| Formula | System | Method | Remark | ΔE<sub>B</sub>(Al 2p) referenced to the average line position inside the a-Al<sub>2</sub>O<sub>3</sub> layer without the defect [eV] |
|---|---|---|---|---|
| Al2O3 on GaN(0001) | Al atom (bonded to 4 O at 1.66 to 1.92 Å; 2.3 Å from the defect's centre; 4.2 Å into the amorphous Al2O3 from the interface at the N face (000-1) of GaN) at interstitial H (charge +1; 2.1 Å into the amorphous Al2O3 from the interface at the N face (000-1) of GaN) in a stack | HSE06 ΔSCF | atoms' shifts narrowly missed their lab check; one small model of the interface; the glass has partly ordered; includes a wider rearrangement of the stack; the frozen core made Al's shifts 12% off in test molecules | 0.27 |